Simulation summary

With r2SCAN+rVV10, we obtain for Ca3Ce2ThAs6 in #12 a mh* (4° from a) of 1.2 m_0, a b-axis hole mass mh,b of 1.2 m_0 and a hole mass 4° off the ab-plane normal of 1.3 m_0. With r²SCAN, we obtain for NaCa2AtO6 in #14 a mh* (5° from a*) of 14 m_0, a b-axis hole mass mh,b of 20 m_0 and a hole mass 5° off the c-axis of 21 m_0. Calculations on C5H5BrN2 in #14 with r2SCAN+rVV10 yield a b-axis hole mass mh,b of 16 m_0 and a hole effective mass along [001] of 22 m_0. With r2SCAN+rVV10, we obtain for FrTlSb in C2/m a hole mass 4° off the c-axis of 0.18 m_0, a mh* (4° from a*) of 1.1 m_0 and a b-axis hole mass mh,b of 3.0 m_0. Calculations on Na3Sc3NpSe8 in #166 with r2SCAN+rVV10 yield a m* of holes parallel to the (001) plane of 3.5 m_0 and a hole effective mass along [001] of 33 m_0. Calculations on GaMo4Se8 in #44 with r²SCAN yield a hole mass along the a-axis of 2.8 m_0, a b-axis hole mass mh,b of 5.2 m_0 and a hole effective mass along [001] of 10 m_0. With r²SCAN, we obtain for ZnPtO3 in #148 a m* of holes parallel to the (001) plane of 1.6 m_0 and a hole effective mass along [001] of 2.8 m_0. With r2SCAN+U, we obtain for MnAsO4 in #65 a b-axis hole mass mh,b of 1.4 m_0, a hole mass along the a-axis of 6.9 m_0 and a hole effective mass along [001] of 10 m_0. Calculations on Li4CoPoO6 in #5 with r2SCAN+U yield a b-axis hole mass mh,b of 1.6 m_0, a mh* (6° from a) of 3.3 m_0 and a hole mass 6° off the ab-plane normal of 13 m_0. With r2SCAN+rVV10, we obtain for LiUSn2S5 in #36 a hole mass along the a-axis of 0.40 m_0, a b-axis hole mass mh,b of 0.89 m_0 and a hole effective mass along [001] of 1.4 m_0. Calculations on KYFeCl6 in #5 with r2SCAN+U+rVV10 yield a mh* (5° from a) of 13 m_0 and a hole mass 5° off the ab-plane normal of 24 m_0. Calculations on BaCdSb in #12 with r2SCAN+rVV10 yield a hole mass along an axis tilted 19° from [10−1] of 0.41 m_0, a b-axis hole mass mh,b of 0.73 m_0 and a hole mass along an axis tilted 7° from [101] of 1.8 m_0. With r2SCAN+rVV10, we obtain for K2PuSe3 in #12 a b-axis hole mass mh,b of 2.5 m_0 and a hole mass along the a-axis of 8.0 m_0. Calculations on K3SrMg2Cl9 in P-3m1 with r2SCAN+rVV10 yield a m* of holes parallel to the (001) plane of 2.0 m_0 and a hole effective mass along [001] of 3.2 m_0. With r2SCAN+U, we obtain for CrP2O6 in #15 a mh* (11° from a*) of 8.0 m_0. Calculations on Ba3Ga3N5 in #15 with r²SCAN yield a hole mass 8° off the ab-plane normal of 2.1 m_0, a b-axis hole mass mh,b of 2.2 m_0 and a mh* (8° from a) of 6.2 m_0. Calculations on Sr2Zn3O5 in #71 with r²SCAN yield a b-axis hole mass mh,b of 0.50 m_0, a hole mass along the a-axis of 6.3 m_0 and a hole effective mass along [001] of 25 m_0. With r²SCAN, we obtain for MnGeOSe in #14 a mh* (17° from a) of 0.73 m_0, a b-axis hole mass mh,b of 2.4 m_0 and a hole mass 17° off the ab-plane normal of 3.3 m_0. With r²SCAN, we obtain for LiAgMgCl4 in #74 a b-axis hole mass mh,b of 0.99 m_0, a hole effective mass along [001] of 3.0 m_0 and a hole mass along the a-axis of 9.8 m_0. Calculations on C6H14N2O2Si in #2 with r2SCAN+rVV10 yield a hole mass mh at 17° off the b-axis of 6.0 m_0, a hole mass along an axis tilted 15° from [1−11] of 17 m_0 and a hole mass along an axis tilted 14° from [1−1−1] of 24 m_0. Calculations on RbCaSbCl6 in #149 with r2SCAN+rVV10 yield a m* of holes parallel to the (001) plane of 14 m_0 and a hole effective mass along [001] of 12 m_0. With r2SCAN+rVV10, we obtain for CsCaTaS4 in P21/m a b-axis hole mass mh,b of 0.56 m_0, a mh* (7° from a) of 5.6 m_0 and a hole mass 7° off the ab-plane normal of 21 m_0. Calculations on MnGa2Te3S in #1 with r2SCAN+rVV10 yield a hole mass along an axis tilted 6° from [011] of 0.50 m_0, a hole mass along an axis tilted 15° from [11−1] of 3.2 m_0 and a mh* (17° from a*) of 20 m_0. When CdTe (F-43m) is measured, the hole mass is 0.63 m_e. When CdTe (zincblende, F-43m) is measured, the hole mass is 0.66 m_e (77 K). With r2SCAN+rVV10, we obtain for CdTe in #136 a m* of holes parallel to the (001) plane of 0.92 m_0 and a hole effective mass along [001] of 1.0 m_0.